{"compound": "HgNi3SbO8", "space_group": "R-3m", "method": "r²SCAN+U", "remark": "the magnetic order is undecided", "largest atomic moment [μB]": 1.06, "magnetisation [T]": 0.06, "size of the spin polarisation at Fermi level [%]": 100, "lead of parallel spins over the best other order [meV per magnetic atom]": -2}
{"compound": "LiGdHfO4", "space_group": "C2/m", "method": "r2SCAN", "remark": "the magnetic order is undecided", "largest atomic moment [μB]": 6.85, "magnetisation [T]": 0.00, "lead of parallel spins over the best other order [meV per magnetic atom]": 0.0}
{"compound": "MnCuSbO4", "space_group": "Imma", "method": "r²SCAN+U", "net magnetic moment [μB per atom]": 0.0}
{"compound": "Ca3Sr2O5", "space_group": "Pmmn", "method": "r2SCAN", "calculated least direct gap [eV]": 3.92}